DFT results

compound, space group, case, functional, result
monoclinic Cu₄SiCO₆, C2, under 8 GPa, GGA-PBE, lattice constant a 5.689 Å; unit-cell parameter b 10.37 Å; cell parameter along the c axis 5.473 Å; crystal density 4.247 g cm⁻³; average nearest-neighbor distance 1.596 Å
monoclinic Cs₂NiP₂O₇, Cc, -, PBE+U, "theoretical gap between occupied and unoccupied bands at the sampled k-points (may overestimate the band gap, reported as 0 below 0.1 eV) 3.57 eV"